First-principles data

RPA@r2SCAN predicts that CdO [Pm-3m] has an energy relative to zinc blende of 327.0 meV atom⁻¹.
PBEsol predicts that MnCrV4 [P4/mmm, no. 123] has a bulk modulus of 232 GPa.
r2SCAN-L predicts that B2 CoFe [Pm-3m] (+2.4% biaxial strain in the (110) plane) has a calculated electronic band gap of 0.00 eV. In the lab, unstrained CoFe (phase not stated) shows a band gap of 0 eV (metallic, no gap).
r2SCAN+D3(BJ) predicts that V2ZrS3Se3 [P3m1, no. 156] has a volume per atom of 20.3 Å³/atom.